| formula | space group | method | colour CIELAB (L*) | colour CIELAB (a*) | colour CIELAB (b*) | colour CIELAB (C*) |
|---|---|---|---|---|---|---|
| Sr<sub>3</sub>Cu<sub>4</sub>As<sub>4</sub> | P-3m1 | DFT-r2SCAN | 69 | -8 | 9 | 12 |